Compound & System & Method & Remark & Result \\
\hline
gaseous Si(vinyl)Cl3 & name: trichloro(vinyl)silane & G0W0@ωB97X-D3(BJ)//ωB97X-D3(BJ) & - & binding energy of occupied level 1 (counted from the highest, with levels of like energy grouped) 11.0 eV; binding energy of occupied level 2 (counted from the highest, with levels of like energy grouped) 11.8 eV; binding energy of occupied level 3 (counted from the highest, with levels of like energy grouped) 11.8 eV; binding energy of occupied level 4 (counted from the highest, with levels of like energy grouped) 12.2 eV; binding energy of occupied level 5 (counted from the highest, with levels of like energy grouped) 12.9 eV; binding energy of occupied level 6 (counted from the highest, with levels of like energy grouped) 13.5 eV \\
gaseous S(OH)(OEt) & name: ethoxo(hydroxo)sulfur & G0W0@ωB97X-D3(BJ)//ωB97X-D3(BJ) & - & binding energy of occupied level 1 (counted from the highest, with levels of like energy grouped) 9.0 eV; binding energy of occupied level 2 (counted from the highest, with levels of like energy grouped) 11.3 eV; binding energy of occupied level 3 (counted from the highest, with levels of like energy grouped) 11.9 eV; binding energy of occupied level 4 (counted from the highest, with levels of like energy grouped) 13.2 eV; binding energy of occupied level 5 (counted from the highest, with levels of like energy grouped) 13.4 eV; binding energy of occupied level 6 (counted from the highest, with levels of like energy grouped) 14.2 eV \\
gaseous WBr5 & name: tungsten pentabromide & G0W0@ωB97X-D3(BJ)//ωB97X-D3(BJ) & not checked against measurements & binding energy of occupied level 1 (counted from the highest, with levels of like energy grouped) 8.4 eV; binding energy of occupied level 2 (counted from the highest, with levels of like energy grouped) 9.8 eV; binding energy of occupied level 3 (counted from the highest, with levels of like energy grouped) 10.1 eV; binding energy of occupied level 4 (counted from the highest, with levels of like energy grouped) 10.4 eV; binding energy of occupied level 5 (counted from the highest, with levels of like energy grouped) 10.6 eV; binding energy of occupied level 6 (counted from the highest, with levels of like energy grouped) 11.1 eV \\
gaseous ZnEt(iBu) & name: ethyl(isobutyl)zinc & G0W0@ωB97X-D3(BJ)//ωB97X-D3(BJ) & - & binding energy of occupied level 1 (counted from the highest, with levels of like energy grouped) 8.7 eV \\